According to r2SCAN+rVV10, a surface O atom (bonded to Si, and to Ti of the adsorbate; 0.5 Å below the adsorbate-free surface's top heavy atom; one of 2 alike) beside the adsorbed product of the step O-H* + O-TiI3* → (O)2TiI2* + HI (earlier: TiI4 binds at O-H and loses I as HI) on amorphous SiO2 with a surface OH density of 4.1 nm⁻² (surface coverage 0.69 nm⁻²) (remark: one small patch, and a learned potential made the glass; the surface is metastable, as it has a lower form; the product may have lower forms) has a bond length O-Si of 1.63 Å and a bond length O-Ti (to the adsorbate) of 1.77 Å.